Task: estimate the r²SCAN result for SrBiO2Br(0 1 0) [P21/m, no. 11] (6.4 Å thick film) (remark: doubtful: the cell's symmetry or starting geometry may have kept it from a lower structure).
Answer: surface energy σ 0.54 J/m2

Q: What does r2SCAN+SOC give for Ti2Te3(0 1 0) [C2/m, no. 12] (3.7 Å thick film) (remark: doubtful: it includes the strain energy of another functional's geometry)?
A: The surface energy σ is 0.41 J/m2.

Q: What does r²SCAN give for LaIrSn3(1 0 0) [I4mm, no. 107] (11.9 Å thick film)?
A: The surface energy σ is 0.79 J/m2.

Task: estimate the PBEsol+D3(BJ) result for the (010) surface of AgZnGaTe3 [Cm] (10.8 Å film) (remark: doubtful: it includes the strain energy of another functional's geometry).
Answer: surface energy σ 0.53 J/m2

Q: What does PET-MAD-S 1.6 (machine-learned potential) give for the (010) surface of Y5TiN6 [C2/m] (10.1 Å film)?
A: The surface energy σ is 1.84 J/m2.

Q: What does r²SCAN give for Hf4NiGe(1 0 0) [I422, no. 97] (9.7 Å thick film)?
A: The surface energy σ is 2.28 J/m2.

Q: What does HSE06 give for RhSbO4(0 1 0) [P21/c, no. 14] (6.9 Å thick film)?
A: The surface energy σ is 1.48 J/m2.

Q: What does GGA-PBEsol give for PaO2(1 1 0) [Fm-3m, no. 225] (5.7 Å thick film)?
A: The surface energy σ is 1.55 J/m2.

Task: estimate the r2SCAN+rVV10 result for the (001) surface of Co8Al [I4/mmm] (7.0 Å film) (remark: doubtful: it includes the strain energy of another functional's geometry).
Answer: surface energy σ 2.68 J/m2

Q: What does r²SCAN give for KLiO(0 0 1) [Cmce, no. 64] (6.4 Å thick film)?
A: The surface energy σ is 0.85 J/m2.

Q: What does HISS+SOC give for BaSrMgAs2(1 0 0) [Cmc21, no. 36] (9.0 Å thick film) (remark: doubtful: it includes the strain energy of another functional's geometry)?
A: The surface energy σ is 0.87 J/m2.

Q: What does r2SCAN+D3(BJ) give for the (010) surface of Cu2HgSiS3Se [Cm] (7.8 Å film)?
A: The surface energy σ is 0.66 J/m2.

Task: estimate the vdW-DF-cx result for the (11-20) surface of Zr2ZnN [R-3m] (6.5 Å film) (remark: doubtful: it includes the strain energy of another functional's geometry).
Answer: surface energy σ 2.32 J/m2

Task: estimate the HSE06 result for Nb3WMo8(0 0 1) [Immm, no. 71] (4.7 Å thick film) (remark: doubtful: it includes the strain energy of another functional's geometry).
Answer: surface energy σ 3.96 J/m2

Task: estimate the GGA-PBEsol result for the (11-20) surface of K6O2Se [P-31m] (13.8 Å film).
Answer: surface energy σ 0.26 J/m2

Task: estimate the r²SCAN result for the (100) surface of ZnAs2 [P43212] (8.0 Å film).
Answer: surface energy σ 0.81 J/m2

Task: estimate the MACE-MPA-0+D3(BJ) (machine-learned potential) result for SnGeO4(1 0 0) [Pmmm, no. 47] (7.6 Å thick film).
Answer: surface energy σ 1.92 J/m2

Q: What does PET-OMat-S (machine-learned potential) give for Sc3RhCo2Ge3(0 1 0) [Amm2, no. 38] (16.6 Å thick film)?
A: The surface energy σ is 1.78 J/m2.

Task: estimate the MS-B86bl result for the (010) surface of Ba2AgCu [P21/m] (9.3 Å film) (remark: doubtful: it includes the strain energy of another functional's geometry).
Answer: surface energy σ 0.42 J/m2

Q: What does LDA give for the (001) surface of HfCoAl2 [Cmcm] (16.5 Å film) (remark: doubtful: it includes the strain energy of another functional's geometry)?
A: The surface energy σ is 2.29 J/m2.

Task: estimate the GGA-PBEsol result for Y2RhSn(0 1 0) [P21/m, no. 11] (5.8 Å thick film).
Answer: surface energy σ 1.31 J/m2

Task: estimate the r²SCAN result for BaIrGe(1 0 0) [P4/nmm, no. 129] (8.4 Å thick film).
Answer: surface energy σ 0.78 J/m2

Task: estimate the LDA result for the (11-20) surface of MgCdZn2Te4 [R3m] (11.0 Å film) (remark: doubtful: it includes the strain energy of another functional's geometry).
Answer: surface energy σ 0.43 J/m2

Q: What does GGA-PBEsol give for Nb8In(1 0 0) [I4/mmm, no. 139] (14.7 Å thick film)?
A: The surface energy σ is 2.73 J/m2.

Q: What does HSEsol give for Ti2TaZn6(10-10) [P6/mmm, no. 191] (6.3 Å thick film) (remark: doubtful: it includes the strain energy of another functional's geometry)?
A: The surface energy σ is 1.89 J/m2.

Q: What does LDA give for Rb2ZrCl4Br2(1 0 1) [I4/m, no. 87] (11.9 Å thick film) (remark: doubtful: it includes the strain energy of another functional's geometry)?
A: The surface energy σ is 0.15 J/m2.

Q: What does GGA-PBEsol give for the (010) surface of SnPtO4 [Cmmm] (13.2 Å film)?
A: The surface energy σ is 1.06 J/m2.

Task: estimate the GGA-PBEsol result for NiCu4Al5(1 1 0) [P4/mmm, no. 123] (8.3 Å thick film).
Answer: surface energy σ 1.15 J/m2

Task: estimate the WC result for Ba2Pt6AlP(11-20) [R-3m, no. 166] (9.8 Å thick film) (remark: doubtful: it includes the strain energy of another functional's geometry).
Answer: surface energy σ 1.26 J/m2

Q: What does r2SCAN+D4+SOC give for the (11-20) surface of BaSrBiAt [R3m] (10.0 Å film) (remark: doubtful: it includes the strain energy of another functional's geometry)?
A: The surface energy σ is 0.54 J/m2.

Task: estimate the GGA-PBEsol result for Cu2SnP2(10-11) [P-3m1, no. 164] (8.8 Å thick film).
Answer: surface energy σ 0.59 J/m2

Q: What does LDA give for Ga4AlPSb4(11-20) [R3m, no. 160] (6.4 Å thick film) (remark: doubtful: it includes the strain energy of another functional's geometry)?
A: The surface energy σ is 0.68 J/m2.